1. hexagonal Ca3LaN3 [P6_3/mmc], (11-28) slab: r²SCAN γ_surf 0.90 J/m2
2. triclinic nickelous nitrate [P-1], (001) slab: PBEsol γ_surf 0.15 J/m2